Crystal; Space group; System; Method; Volume calculated with the PBEsol functional [Å³/atom]; Formation energy calculated with the PBEsol functional [eV per atom]
orthorhombic KVO2(OH)2; P2_12_12_1, orthorhombic; compare: mixture; PBEsol; 13.23; -1.887